Computed values

Ta2NbIr in Fm-3m / r2SCAN / average atomic basin volume of tantalum from Bader analysis: 14.4 Å3 / average atomic basin volume of niobium from Bader analysis: 15.7 Å3 / average atomic basin volume of iridium from Bader analysis: 22.1 Å3
cubic Ir3Ge7 in No. 229 / r2SCAN / average atomic basin volume of iridium from Bader analysis: 19.5 Å3 / average atomic basin volume of germanium from Bader analysis: 15.2 Å3
CuMg9O10 in C2/m / r2SCAN / average atomic basin volume of copper from Bader analysis: 8.8 Å3 / average atomic basin volume of magnesium from Bader analysis: 4.4 Å3 / average atomic basin volume of oxygen from Bader analysis: 13.7 Å3
monoclinic Bi2Ba4As in No. 12 / r2SCAN+rVV10 / average atomic basin volume of barium from Bader analysis: 31.8 Å3 / average atomic basin volume of bismuth from Bader analysis: 56.2 Å3 / average atomic basin volume of arsenic from Bader analysis: 44.7 Å3
monoclinic Sc2AcCs3Te6 in No. 12 / r2SCAN+rVV10 / average atomic basin volume of cesium from Bader analysis: 40.1 Å3 / average atomic basin volume of scandium from Bader analysis: 12.5 Å3 / average atomic basin volume of actinium from Bader analysis: 27.2 Å3 / average atomic basin volume of tellurium from Bader analysis: 49.0 Å3
tetragonal VZrO4 in No. 109 / r2SCAN+U / average atomic basin volume of zirconium from Bader analysis: 10.0 Å3 / average atomic basin volume of vanadium from Bader analysis: 6.9 Å3 / average atomic basin volume of oxygen from Bader analysis: 12.8 Å3
AlZr2C MAX phase in No. 194 / r2SCAN / average atomic basin volume of zirconium from Bader analysis: 14.5 Å3 / average atomic basin volume of aluminum from Bader analysis: 26.1 Å3 / average atomic basin volume of carbon from Bader analysis: 14.5 Å3
orthorhombic GaZnNb in No. 38 / r2SCAN / average atomic basin volume of niobium from Bader analysis: 16.6 Å3 / average atomic basin volume of zinc from Bader analysis: 13.5 Å3 / average atomic basin volume of gallium from Bader analysis: 14.9 Å3